Computed values

| compound | space group | system | theory | remark | γ_surf [J/m^2] |
|---|---|---|---|---|---|
| orthorhombic perovskite CoNaF3(100) surface | - | 11.2 Å thick | r²SCAN | not the ground state | 0.65 |
| Pb2MgS2Se(11-20) surface | P3m1 | 4.1 Å thick | r²SCAN | - | 0.21 |
| Hg2Cd2STe3(11-20) surface | R3m | 11.2 Å thick | r2SCAN+SOC | doubtful: it includes the strain energy of another functional's geometry | 0.17 |
| AlPdTi(10-10) surface | P63/mmc | 15.4 Å thick | MS-B86bl | doubtful: it includes the strain energy of another functional's geometry | 2.04 |
| Mg3S2Se(100) surface | Immm | 9.3 Å thick | HSE06 | - | 0.93 |
| Sc2As(100) surface | P4/nmm | 11.8 Å thick | r2SCAN+SOC | doubtful: it includes the strain energy of another functional's geometry | 1.25 |
| BaCuSbSe3 | P21/m | (010) surface, 6.2 Å film | HISS | doubtful: it includes the strain energy of another functional's geometry | 0.45 |
| PdPt2La3Mg3(10-10) surface | P-62m | 19.8 Å thick | PBEsol | - | 1.11 |
| LaGa2Al4 | Cmmm | (100) surface, 10.6 Å film | r²SCAN | - | 0.90 |
| TiGa | I41/amd | (001) surface, 14.4 Å film | CHGNet 0.3.0 (machine-learned potential) | - | 1.13 |
| VW2Ta2C5(110) surface | I4/mmm | 4.4 Å thick | HSE06 | doubtful: it includes the strain energy of another functional's geometry | 1.51 |
| zirconium titanate(010) surface | P2/c | 5.1 Å thick | PBEsol | - | 0.59 |